With r²SCAN+U, we obtain for BiCrSbO6 (space group P42nm) a mean Bader basin volume (Bi) of 14.8 Å³, a mean Bader basin volume (Cr) of 8.0 Å³, a mean Bader basin volume (Sb) of 9.3 Å³ and a mean Bader basin volume (O) of 13.0 Å³.

With r2SCAN, we obtain for Mn2WGa (space group Fm-3m) a mean Bader basin volume (Mn) of 11.8 Å³, a mean Bader basin volume (W) of 18.5 Å³ and a mean Bader basin volume (Ga) of 14.6 Å³.

Calculations on FeNbTe2 (space group Pmna) with r²SCAN+rVV10 yield a mean Bader basin volume (Fe) of 12.5 Å³, a mean Bader basin volume (Nb) of 15.4 Å³ and a mean Bader basin volume (Te) of 33.2 Å³.

With r²SCAN+U, we obtain for Rb2LiPuI5 (space group Cmc21) a mean Bader basin volume (Rb) of 31.0 Å³, a mean Bader basin volume (Li) of 4.3 Å³, a mean Bader basin volume (Pu) of 26.7 Å³ and a mean Bader basin volume (I) of 58.4 Å³.

Calculations on Y2Ni3Zn (space group Fmmm) with r2SCAN yield a mean Bader basin volume (Y) of 15.4 Å³, a mean Bader basin volume (Ni) of 19.0 Å³ and a mean Bader basin volume (Zn) of 18.4 Å³.

With r2SCAN, we obtain for Sc2HfSe4 (space group C2/m) a mean Bader basin volume (Sc) of 11.1 Å³, a mean Bader basin volume (Hf) of 14.6 Å³ and a mean Bader basin volume (Se) of 31.0 Å³.

With r²SCAN+U, we obtain for SnGeVO6 (space group P42nm) a mean Bader basin volume (Sn) of 9.6 Å³, a mean Bader basin volume (Ge) of 6.2 Å³, a mean Bader basin volume (V) of 6.9 Å³ and a mean Bader basin volume (O) of 11.8 Å³.

Calculations on La3Si3Cl2 (space group C2/m) with r²SCAN+rVV10 yield a mean Bader basin volume (La) of 22.9 Å³, a mean Bader basin volume (Si) of 25.7 Å³ and a mean Bader basin volume (Cl) of 28.1 Å³.

With r²SCAN+rVV10, we obtain for GeNTe (space group C2/m) a mean Bader basin volume (Ge) of 21.5 Å³, a mean Bader basin volume (N) of 19.2 Å³ and a mean Bader basin volume (Te) of 38.5 Å³.

Calculations on KPr2TaO6 (space group C2/m) with r2SCAN yield a mean Bader basin volume (K) of 17.9 Å³, a mean Bader basin volume (Pr) of 17.3 Å³, a mean Bader basin volume (Ta) of 10.6 Å³ and a mean Bader basin volume (O) of 15.3 Å³.

Calculations on ScMgZrTi (space group P4mm) with r2SCAN yield a mean Bader basin volume (Sc) of 16.6 Å³, a mean Bader basin volume (Mg) of 18.3 Å³, a mean Bader basin volume (Zr) of 30.3 Å³ and a mean Bader basin volume (Ti) of 22.4 Å³.

Calculations on Rb2(H3PO4)(SeO4) (space group Pc) with r2SCAN yield a mean Bader basin volume (Rb) of 26.6 Å³, a mean Bader basin volume (H) of 1.3 Å³, a mean Bader basin volume (P) of 2.9 Å³, a mean Bader basin volume (Se) of 8.6 Å³ and a mean Bader basin volume (O) of 18.4 Å³.

Calculations on Mg2HfZrRh4 (space group P4/mmm) with r2SCAN yield a mean Bader basin volume (Mg) of 5.2 Å³, a mean Bader basin volume (Hf) of 13.0 Å³, a mean Bader basin volume (Zr) of 12.9 Å³ and a mean Bader basin volume (Rh) of 22.9 Å³.

Calculations on Ca4Pd3Zn (space group Pmm2) with r2SCAN yield a mean Bader basin volume (Ca) of 15.3 Å³, a mean Bader basin volume (Pd) of 33.9 Å³ and a mean Bader basin volume (Zn) of 29.5 Å³.

With r2SCAN, we obtain for CaFe5Si3 (space group Cmcm) a mean Bader basin volume (Ca) of 13.5 Å³, a mean Bader basin volume (Fe) of 13.0 Å³ and a mean Bader basin volume (Si) of 17.6 Å³.

Calculations on Zr4RhN2 (space group Cmcm) with r2SCAN yield a mean Bader basin volume (Zr) of 14.1 Å³, a mean Bader basin volume (Rh) of 26.1 Å³ and a mean Bader basin volume (N) of 13.1 Å³.

With r²SCAN+U, we obtain for CaLaFeTaO6 (space group Pc) a mean Bader basin volume (Ca) of 11.8 Å³, a mean Bader basin volume (La) of 17.5 Å³, a mean Bader basin volume (Fe) of 9.3 Å³, a mean Bader basin volume (Ta) of 8.8 Å³ and a mean Bader basin volume (O) of 13.1 Å³.

With r2SCAN, we obtain for PdAu2Zn (space group I4/mmm) a mean Bader basin volume (Pd) of 15.7 Å³, a mean Bader basin volume (Au) of 18.3 Å³ and a mean Bader basin volume (Zn) of 11.4 Å³.

Calculations on Y5W2C7 (space group Cmmm) with r2SCAN yield a mean Bader basin volume (Y) of 14.2 Å³, a mean Bader basin volume (W) of 17.9 Å³ and a mean Bader basin volume (C) of 13.9 Å³.

Calculations on Hf3NbPd2 (space group P4/mmm) with r2SCAN yield a mean Bader basin volume (Hf) of 15.6 Å³, a mean Bader basin volume (Nb) of 21.0 Å³ and a mean Bader basin volume (Pd) of 22.1 Å³.

Calculations on PdPtZn (space group Cmmm) with r2SCAN yield a mean Bader basin volume (Pd) of 15.2 Å³, a mean Bader basin volume (Pt) of 17.7 Å³ and a mean Bader basin volume (Zn) of 10.2 Å³.

With r2SCAN, we obtain for Ca2MgIr4Sn3 (space group P-4m2) a mean Bader basin volume (Ca) of 14.2 Å³, a mean Bader basin volume (Mg) of 6.0 Å³, a mean Bader basin volume (Ir) of 28.2 Å³ and a mean Bader basin volume (Sn) of 20.6 Å³.

Calculations on La3Ni3In8 (space group C2/m) with r2SCAN yield a mean Bader basin volume (La) of 23.5 Å³, a mean Bader basin volume (Ni) of 17.9 Å³ and a mean Bader basin volume (In) of 24.5 Å³.

Calculations on AgTiTeO6 (space group C2/c) with r2SCAN yield a mean Bader basin volume (Ag) of 16.0 Å³, a mean Bader basin volume (Ti) of 7.0 Å³, a mean Bader basin volume (Te) of 8.5 Å³ and a mean Bader basin volume (O) of 13.4 Å³.